First-principles data

## AlZnCuSe3 [No. 8]
DFT (PBEsol) results
remark: doubtful
mh* (harmonic average over directions): 0.261 m_e

## Zr2VC3 [I4/mmm]
DFT (PBEsol) results
cell volume per atom: 11.5 Å³/atom

## Zn2CdSeTe2 [No. 3]
HSE06 hybrid DFT results
computed VBM–CBM gap: 1.02 eV

## RhNiMg4 [No. 65], (010) biaxial strain, ε = -2%
PET-OMat-S (machine-learned potential) results
softest optical mode frequency at q = 0 (negative if unstable): 123.8 cm^-1

## ZnPdSc2 [No. 123]
HSEsol results
cell volume per atom: 17.8 Å³/atom

## ZnNiLa2 [No. 38]
r2SCAN meta-GGA results
cell volume per atom: 25.6 Å³/atom

## TaCs2OBrCl4 [No. 107]
r2SCAN meta-GGA results
ε∞ (isotropic average): 2.759
static refractive index n(0) averaged over directions: 1.661
linear birefringence (e-ray index minus o-ray index): -0.036

## BeZn5S6 [P3m1]
PET-MAD-S 1.6 (machine-learned potential) results
elastic tensor component C44: 31.05 GPa
Voigt-Reuss-Hill Poisson ratio ν_VRH: 0.298
aggregate compressional wave velocity VP: 5.696 km s⁻¹
aggregate shear-wave velocity VS: 3.054 km s⁻¹
Debye temperature derived from elastic moduli: 382.1 K